## TiCuSn (space group P63mc)
r²SCAN+rVV10 results
bulk elastic modulus: 107 GPa

## cubic IrCoFe2 (space group #225), (211)-oriented surface
r2SCAN results
work function Φ: 4.36 eV

## trigonal ordered Cs0.5K0.5ZnAs (space group #164)
HSE06 results
calculated minimum direct band gap: 1.18 eV

## ScTiO3 (space group Cc)
HSE06 results
average volume per atom: 11.1 A^3/atom

## tetragonal BiTl (space group #123)
r²SCAN+rVV10 results
bulk elastic modulus: 41 GPa

## tetragonal Au2BaO4 (space group #88)
B3LYP results
magnetic moment per atom: 0.00 Bohr magnetons per atom

## CsInAs4 (space group C2), temperature: 300
r²SCAN+rVV10 results
lattice thermal conductivity along [001] at 300 K obtained by solving the BTE with r2SCAN force constants: 0.63 W/(m K)

## monoclinic YSiHBrF3 (space group #10)
r²SCAN with independent particles and HSE06's gap, at 589 nm results
Δn at 589 nm (for hν < direct E_g): 0.294
refractive index at 589 nm (for photon energies below the direct gap): 1.76

## rhombohedral AlBe16Pd4Li3 (space group #160)
r2SCAN results
density: 4.40 g/cm3
energy relative to the most stable decomposition products: 38 meV/atom
E_coh per atom: 3.87 eV/atom
total DOS at the Fermi energy: 0.16 per eV per atom

## orthorhombic TmAsS (space group #62), (100)-oriented surface
r²SCAN+rVV10 results
remark: 4f levels left out
valence band maximum below the vacuum level: 5.68 eV

## rhombohedral Fe4VTiGe2 (space group #166)
r2SCAN results
maximum atomic magnetic moment μ_max: 1.79 μB
J_s: 0.00 T
modulus of the electron spin polarization P(E_F): 0.00 %
energy by which FM order is favored over the best competing order: -73 meV per magnetic atom

## monoclinic In4BaSe7 (space group #7), (011)-oriented surface
r2SCAN results
surface formation energy: 0.37 J m-2

## hexagonal ordered WTe0.5Se1.5 (space group #187)
HSE06+D3 results
average volume per atom: 22.4 A^3/atom

## orthorhombic TiAlSiO5 (space group #62)
r²SCAN+U results
formation energy from the elements: -3.20 eV/atom

## orthorhombic PtRhHf2 (space group #63)
r2SCAN results
calculated E_g: 0.00 eV

## MgSb2Te4 (space group R-3m)
AMSET without the carriers' screening of phonons (r²SCAN's bands fitted to HSE06's, with spin-orbit coupling) results
polar optical phonon (POP) fraction of intrinsic electron scattering at 300 K: 97 %
AMSET n-type PF_best/PF_worst at 300 K and the optimal doping for the best axis: 1.8
maximum n-type power factor along the best axis at 300 K (AMSET): 60.8 μW/(cm K²)
σ (AMSET, n_e = 10¹⁹ cm⁻³, T = 300 K): 419 S/cm
electron mobility at n = 10¹⁹ cm⁻³ and 300 K (AMSET): 262 cm² V⁻¹ s⁻¹

## Cu4AgSn (space group F-43m)
r2SCAN results
bulk elastic modulus: 124 GPa

## rhombohedral AlCo3Cu4O8 (space group #166)
Meep, on r²SCAN+U with the gap of HSE06 results
wire-grid polarizer extinction ratio at 248 nm: 64.7 dB

## rhombohedral Co11Hf2 (space group #166)
a learned potential, on a structure that the potential relaxed and DFT didn't results
equilibrium volume V_0 from ML force field relaxation only (no DFT relaxation): 12.55 A^3/atom
MLIP formation energy (MLIP-relaxed structure, no DFT relaxation): -0.042 eV/atom
energy relative to competing phases from a machine-learning potential, on a geometry optimized with the potential but not with DFT: 137 meV/atom

## triclinic WZrO5 (space group #2)
r²SCANh results
high-frequency dielectric constant: 4.84
frequency of the softest optical mode at the Brillouin-zone center: 86 cm^-1
highest optical phonon frequency for q → 0 including the nonanalytic term: 994 cm^-1

## CrB-type scandium monosilicide
phonons alone in PBEsol, at 300 K results
electronic mean free path ℓ at T = 300 K: 9.3 nm

## CaGeO3 wollastonite (space group P-1)
r2SCAN results
r2SCAN-BTE κ_l ∥ a at 300 K: 2.93 W/(m K)
BTE-calculated b-direction phonon thermal conductivity κ_ph at 300 K in r2SCAN: 2.76 W/(m K)
lattice thermal conductivity along [001] at 300 K obtained by solving the BTE with r2SCAN force constants: 2.36 W/(m K)
r2SCAN BTE mean free path Λ_50 at 50% thermal conductivity accumulation at 300 K: 41.5 nm
κ_L (avg., isotopically pure, 300 K, r2SCAN-BTE): 2.71 W/(m K)
four-phonon contribution to the total scattering rate of heat-carrying phonons at 300 K (BTE, r2SCAN): 16.0 %

## orthorhombic Al3MgAs3Te (space group #31), (110)-oriented surface
r2SCAN results
surface formation energy: 0.56 J m-2

## monoclinic Dy9S8F11 (space group #12)
r²SCAN+rVV10 results
remark: 4f moments left out
magnetic moment per atom: 0.00 Bohr magnetons per atom